Computed values

Within r²SCAN, Ag2S (Cmcm) is found to have a shear modulus G of 9 GPa and a Young's modulus of elasticity of 26 GPa. CoCu2O5Sb (P-1) was studied in r²SCAN+U+rVV10, where its average volume per atom equals 12.1 Å³/atom. Bi5Sn3Tb (P3m1) was studied in r²SCAN+rVV10 (remark: 4f levels left out), where its calculated E_gap equals 0.00 eV. In6Mo7N14 (P63/m) was studied in r²SCAN, where its net magnetic moment μ equals 0.00 μB/atom. AgBHf2O6 (P21/c) was studied in r²SCAN, where its mass per unit volume equals 8.12 g/cc, its formation energy ΔEcp relative to the most competing phases equals 30 meV atom⁻¹ and its cohesive energy equals 6.81 eV per atom. Within r²SCAN+rVV10, O4Sn3 (C2/m) is found to have an incompressibility of 42 GPa. Within r²SCAN+rVV10, MnSb2Se5 (Cc) is found to have a mass per unit volume of 5.37 g/cc, a formation energy ΔEcp relative to the most competing phases of 80 meV atom⁻¹, a cohesive energy of 3.18 eV per atom and a DOS at the Fermi level of 0.18 per eV per atom. Within r²SCAN, the (100) surface of Li4Be3O5 (C2) is found to have a γ_surf of 0.84 J m⁻². Within r²SCAN, InN3NdV (P4/nmm) is found to have a formation energy of -0.96 eV per atom. CrLu2NiO6 (P21/c) was studied in r²SCAN+U, where its calculated E_gap equals 0.64 eV. Within r²SCAN, BaO7Ru2 (Ama2) (remark: the magnetic order is undecided) is found to have a net magnetic moment μ of 0.20 μB/atom. Fe4HfTa (F-43m) was studied in r²SCAN, where its largest atomic magnetic moment equals 2.39 Bohr magnetons, its saturation magnetization equals 1.04 T, its magnitude of the spin polarisation of the Fermi-level density of states equals 2 % and its ferromagnetic stabilization energy relative to the lowest competing magnetic order equals 109 meV per magnetic atom. BeCd3Te4 (Cmc21) was studied in HSE06, with r²SCAN's spin-orbit correction, where its calculated band-gap energy (Eg) in the PV cell equals 1.75 eV. ordered SrMg1.5Zn0.5P2 (P3m1) was studied in LAK, where its average volume per atom equals 22.8 Å³/atom. Be4NiO5 (R3m) was studied in r²SCAN (remark: the magnetic order is undecided), where its largest atomic magnetic moment equals 1.50 Bohr magnetons, its saturation magnetization equals 0.31 T and its ferromagnetic stabilization energy relative to the lowest competing magnetic order equals 0.0 meV per magnetic atom. The (01-12) facet of GeLa2Ru3 (R-3m) was studied in GGA-PBEsol, where its WF equals 3.49 eV.